Simulation summary

Task: estimate the PBE result for a tellurium atom occupying an antimony lattice site (Te_Sb) in Y2Pt2BiSb in R3m, #160 (substitution level 1/4).
Answer: theoretical gap between filled and empty levels 0.000 eV